Computed values

Formula; Case; Functional; Remark; Length of the shortest adsorbate-to-surface H-W bond [Å]; Largest-magnitude change in B-H bond length on adsorption (signed) [Å]
B2H6 on O-precovered W(110) (half monolayer, threefold hollows, 2×1 periodicity); adsorbed as the whole molecule, 0.88 per square nanometre; r2SCAN+rVV10; at best metastable, as a reacted form is lower in r2SCAN+rVV10; 2.12; 0.040